AlAsCdGe3SSi3 (space group R3m) was studied in hybrid DFT (HSE06), where its theoretical least direct gap equals 1.23 eV.

antiperovskite Mg3NP was studied in r2SCAN with the gap of HSE06, with independent particles, where its film's extinction coefficient k at 193 nm equals 2.56 and its film's refractive index n at 193 nm equals 2.26.

the copper titanium niobium oxide Cu2Ti5Nb4O21 (space group C2) was studied in hybrid DFT (HSE06), where its net magnetic moment equals 0.0 μB/atom.

Ba4Bi3O12Te (space group R-3) was studied in r2SCAN+rVV10, where its net magnetic moment equals 0.0 μB/atom.

A (11-20) slab of ClN3Na2 (space group R-3m) was studied in r2SCAN+rVV10, where its surface energy equals 0.3 J/m2.

Sr4Mg8In3Ga3Al2N16 (space group Pm) was studied in hybrid DFT (HSE06), where its theoretical band gap equals 2.6 eV.

Within hybrid DFT (HSE06), the copper magnesium indium sulfide Cu2MgIn2S5 (space group Cm) is found to have a theoretical band gap of 1.3 eV.

Ag3SbTe4 (space group I-42m) (temperature: 300, bands: hse06, doping: 20) was studied in Boltzmann transport in two models of scattering (r2SCAN's bands fitted to HSE06's, with spin-orbit coupling), where its two-signed Seebeck coefficient at 300 K equals -19 μV/K.

RbB2PO6 (space group I-42d) (temperature: 300) was studied in DFT (r2SCAN), where its lattice thermal conductivity along c at 300 K by the Boltzmann equation in r2SCAN equals 2.19 W/(m K).

The (010) surface of NaPbAt3 (space group Imm2) was studied in r2SCAN+rVV10, where its surface energy equals 0.2 J/m2.

LaVSb3 (space group Pbcm) was studied in r2SCAN+rVV10, where its formation energy equals -0.7 eV/atom.

V2MoSi (space group P42/mmc) (spin-orbit: if heavy) was studied in DFT (r2SCAN), where its logarithmic mean energy of the phonons that couple in r2SCAN, with any correction for spin-orbit coupling equals 27.6 meV, its London penetration depth without defects in r2SCAN, with any correction for spin-orbit coupling equals 99 nm, its coherence length without defects in r2SCAN, with any correction for spin-orbit coupling equals 369 nm and its product of λ and the phonons' mean square energy in r2SCAN, with any correction for spin-orbit coupling equals 358 meV².

Within Boltzmann equation in the hybrid HSE06, O9Rb2Si4 (space group P-1) (temperature: 300) is found to have a mean lattice thermal conductivity in HSE06 at 300 K of 1.29 W/(m K), a lattice thermal conductivity in its worst direction at 300 K by the Boltzmann equation in HSE06 of 0.50 W/(m K), a ratio of the best direction's lattice thermal conductivity to the worst's at 300 K by the Boltzmann equation in HSE06 of 4.20, a mean width of the phonons, as a share of their frequency, at 300 K by the Boltzmann equation in HSE06 of 6.71 % and a share of the lattice thermal conductivity that is tunnelling between modes at 300 K by the Boltzmann equation in HSE06 of 34.80 %.

InAsSe3 (space group R3m) was studied in TASK, where its theoretical excess of the least direct gap over the band gap in TASK equals 0.23 eV.

Within DFT (r2SCAN), a (10-10) slab of intermetallic Ir2Sn3 (space group P-3m1) is found to have a work function of 4.4 eV.

the technetium manganese boride TcMnB2 (space group I4_1md) was studied in DFT (r2SCAN), where its formation energy equals -0.5 eV/atom.

Within DFT (r2SCAN), As2Sc4Se3 (space group C2/m) (treated as non-magnetic) is found to have a bulk modulus of 68 GPa.

the hafnium zirconium carbide Hf3ZrC2 (space group R-3m) was studied in DFT (r2SCAN), where its density equals 10.88 g/cm³, its energy above competing phases equals 45 meV/atom, its cohesive energy equals 7.44 eV/atom and its states at Fermi level equals 0.56 per eV per atom.

Within r2SCAN+D4, SbBrF2 (space group Pca21) is found to have a volume of 22 Å³/atom.

Within hybrid DFT (HSE06), Ga4Sb2SnTe (space group I-42m) is found to have a theoretical band gap of 0.8 eV.

Within DFT (r2SCAN), a (0001) slab of C2CaHf3MgO3 (space group R3m) is found to have a surface energy of 1.2 J/m2.

intermetallic SrAg4Au (space group P-6m2) was studied in DFT (PBEsol), where its volume equals 21 Å³/atom.

Within r2SCAN, from the optical spectrum, the lithium magnesium zirconium nitride Li4MgZr15N20 (space group P4/m) is found to have a plasma energy of the free electrons of 4.75 eV.

Within DFT (r2SCAN), Y2O2(CO3) (space group Cmcm) is found to have a net magnetic moment of 0.0 μB/atom.